First-principles data

We ran PET-OMAD-S (machine-learned potential) on B2 RuTi and found that its bulk modulus K is 206 GPa.